Calculations on trigonal Co2AgAl (No. 156) (under uniaxial strain of +2% in the [1-100] direction) with EAM (force field) yield a lowest q = 0 optical phonon frequency ν_opt (minus sign if imaginary) of 70.71 cm-1. Calculations on monoclinic BaSrHf3Se8 (No. 8) with MACE-MPA-0 (machine-learned potential) yield a VRH shear modulus G of 13.45 GPa, an isotropic Young's modulus in the Voigt–Reuss–Hill (VRH) scheme of 36.27 GPa, a Voigt-Reuss-Hill Poisson ratio ν_VRH of 0.348, an isotropic aggregate VP of 3.148 km s⁻¹, an isotropic aggregate VS of 1.518 km s⁻¹ and a Debye temperature (elastic) of 162.7 K.